{"formula": "Ga4 S1 Se5", "sg": "Cm, #8", "xc": "HSE06", "highest zone-centre vibration of the computed cell [cm⁻¹]": 351.4, "energy of mixing from Ga2S3 and Ga2Se3 in the Cm structure [meV/atom]": 5.069}
{"formula": "In1 Pd3", "sg": "Pm-3m, #221", "xc": "PET-OMAD-S (machine-learned potential)", "lowest optical phonon at the zone centre (negative if imaginary) [cm⁻¹]": 120.5}